Formula; System; Method; Result
SiO2(101) (α-cristobalite, 4.9 single silanols/nm²); reaction O-H* + Mg(EtCp)2 → O-Mg(EtCp)* + EtCpH (first ligand exchange), cell area 1.63 nm²; r2SCAN+rVV10; "change in zero-point energy from the adsorbed initial state to the transition state -0.11 eV; ΔE_ZPE of the TS, referenced to infinitely separated reactants -0.02 eV; ΔE_ZPE of reaction, separated products minus separated reactants -0.02 eV"
β-Si3N4(0001) surface with 6.0 NH2 groups and 6.0 NH groups per nm²; "etch step (*N)Si(OH)3 + H2O(g) → *NH + Si(OH)4(g) (H2O breaking the last Si-N back bond, with a neighbouring group of the surface as the proton's relay; once the site has reacted with 2 H2O), cell area 1.50 nm²"; r2SCAN+rVV10; "ΔE_ZPE, adsorbed reactant to TS -0.18 eV; vibrational zero-point correction to the saddle-point energy relative to the infinitely separated reactants -0.07 eV; vibrational zero-point correction to ΔE_ads of the unreacted molecule 0.11 eV; zero-point vibrational energy (ZPVE) correction to the reaction energy, with reactants and products at infinite separation 0.02 eV"